DFT results

[the study of a defect (r2SCAN, along one configuration coordinate)] In2P4SnZn (I-42m), chromium-on-tin substitution: defect luminescence FWHM at 300 K = 0.24 eV, HR factor of the defect = 6.6
[r2SCAN, from the Fermi surface] Ge2NiPd (Pmc2_1): direction-averaged plasma frequency = 4.86 eV
[r2SCAN+rVV10, against HSE06's band edges] AsInSeZn (R3m), tin-on-arsenic substitution: donor ionization energy = 0.97 eV, acceptor level above the VBM = 0.62 eV, deepest defect level measured from the nearest band edge = 0.40 eV, defect-related photoluminescence (PL) peak energy = 0.44 eV, classical capture barrier height in the configuration coordinate diagram = 0.26 eV
[QSGW with the vertex] SSe2Zn3 (Cc): bandgap Eg (QSGW + vertex) = 3.23 eV, smallest direct gap in vertex-corrected quasiparticle self-consistent GW = 3.23 eV
[an optimally tuned hybrid (PBE-based, with a spin-orbit correction)] zinc-blende SZn (F-43m): computed difference between the minimum direct gap and the fundamental gap with the optimally tuned hybrid functional = 0.00 eV
[r2SCAN] Dy2MgZrO6 (P21/c), neutral O vacancy (remark: 4f moments left out): M_tot(with vacancy) − M_tot(pristine) = 0.00 Bohr magnetons
[HSE06] Se4TaTl3 (I-43m): computed Eg^dir = 2.78 eV
[r2SCAN] Ba4Ge2O (P21/m): D_calc = 4.84 g cm⁻³, energy above the lowest-energy combination of other phases = 106 meV atom⁻¹, cohesive energy (E_coh) = 3.86 eV/atom, density of states at the Fermi level = 0.17 per eV per atom
[HSE06, as a correction to r2SCAN+rVV10] stannite-type Cu2GeS4Zn (001): HSE06 depth of the valence band maximum below the vacuum level = 5.29 eV, hybrid-functional (HSE06) electron affinity at the most stable facet = 3.61 eV
[r2SCAN] Na2O5Os (Cc): D_calc = 4.70 g cm⁻³, energy above the lowest-energy combination of other phases = -27 meV atom⁻¹, cohesive energy (E_coh) = 4.47 eV/atom
[HSE06] Cu2In2S5Zn (C222_1): E_f = -0.70 eV/atom
[RPBE] AlGaSb2 (I-42d): Ead of H using RPBE = 0.51 eV